First-principles data

Crystal; Case; Functional; Remark; Bader charge of O (ground state) [e]; Bader charge of O (with the core hole, counting its charge) [e]; Range of the initial-state O 1s shifts over the like atoms (highest less lowest) [eV]
fluorinated monoclinic HfO2(-111), with 18.3 F per nm²; "surface O atom (bonded to 3 Hf; 3.2 Å below the adsorbate-free surface's top heavy atom; one of 2 alike) beside intact adsorbed Ta(NMe2)5, coverage 0.76 per nm²"; r2SCAN on r2SCAN+rVV10 geometries; "the surface is metastable, as it has a lower form; a bond of the surface opens"; -1.26; -0.76; 0.07